Calculated properties

We ran PBEsol on the (100) CaRuBN surface (space group P4/nmm) (5.4 Å thin film) and found that its density of states within about 0.2 eV of the Fermi level is 0.671 states/eV per atom.
We ran PBEsol on the (010) ScAuSnS2Se surface (space group Cmcm) (14.0 Å thin film) and found that its surface energy is 0.31 J/m2.